{"formula": "Hf₅FeSb₂", "sg": "I4/mcm, No. 140", "xc": "DFT (PBE)", "calculated k-mesh bandgap (can be wider than the actual bandgap, values under 0.1 eV given as 0) [eV]": 0.00}
{"formula": "cubic SbRb3", "sg": "Fm-3m", "xc": "BLYP", "calculated direct band gap [eV]": 0.351, "experiment": "band gap 1.0 eV (cubic, Li3Bi type, p-type)"}
{"formula": "pyrochlore Y2Hf2O7", "sg": "Fd-3m", "xc": "DFT (LDA)", "calculated electronic band gap [eV]": 3.0}
{"formula": "HfTiSi2", "sg": "P21/m", "case": "+2.4% biaxial strain in the (001) plane", "xc": "DFT (r2SCAN)", "unit-cell parameter a [Å]": 5.242, "b-axis length [Å]": 3.786, "cell length c [Å]": 6.593, "ρ_calc [g/cc]": 7.172, "⟨dNN⟩ [Å]": 2.562, "shortest Hf nearest-neighbour distance [Å]": 2.685}
{"formula": "ordered Na₁.₅Li₁.₅Sb", "sg": "P3m1, No. 156", "xc": "DFT (r2SCAN)", "directionally averaged hole effective mass (harmonic mean) [mₑ]": 0.440}
{"formula": "HfSi₄C₅", "sg": "R3m, No. 160", "xc": "DFT (PBEsol)", "average electron effective mass [mₑ]": 1.01}
{"formula": "Ge₂BiSbTe₅", "sg": "R3m, No. 160", "case": "biaxially strained by +0.8% in the (0001) plane", "xc": "rev-vdW-DF2", "perpendicular strain ε⊥ along the (0001) normal [%]": -0.752}
{"formula": "InGaB2N4", "sg": "Amm2", "xc": "DFT (PBEsol)", "average electron effective mass [mₑ]": 0.27}